First-principles data

[HSE06 on r2SCAN geometries] amorphous In-Zn oxide (In:Zn = 1:2), O atom (bonded to 4 Zn at 1.92 to 2.04 Å), defect-free, quenched sample 6 (remark: such values missed their lab check; a learned potential made the glass): quadrupole coupling C_Q of ¹⁷O = 4.83 MHz
[r2SCAN meta-GGA] amorphous InGaZnO_x (In/Ga/Zn molar ratio 1/3/2), O atom (bonded to 2 In, 1 Ga and 1 Zn at 1.98 to 2.24 Å), defect-free quenched configuration #6 (remark: such values missed their lab check; a learned potential made the glass): quadrupole coupling C_Q of ¹⁷O = 3.17 MHz, field-gradient asymmetry η = 0.58
[r2SCAN meta-GGA] amorphous In-Ga-Zn oxide (In:Ga:Zn = 5:1:6), O atom (bonded to 2 In and 2 Zn at 2.02 to 2.22 Å), defect-free, quenched sample 5 (remark: such values missed their lab check; a learned potential made the glass): quadrupole coupling C_Q of ¹⁷O = -1.95 MHz, field-gradient asymmetry η = 0.64
[r2SCAN meta-GGA] In-Zn-O in the amorphous phase (In:Zn at. ratio 5:1), O atom (bonded to 3 In; to 4 In without the defect; 2.88 Å from the defect) at an O vacancy holding one H (charge -1; as H on metal; the missing O was bonded to 4 In; nearest metals In at 1.7 Å, In at 2.4 Å, In at 2.4 Å, In at 2.8 Å and Zn at 3.4 Å) (remark: such values missed their lab check; a learned potential made the glass; metals trap two of the electrons, and in HSE06 such forms are almost never as stable as charge +1; the sign means little, as η is near 1): quadrupole coupling C_Q of ¹⁷O = 4.44 MHz, field-gradient asymmetry η = 0.99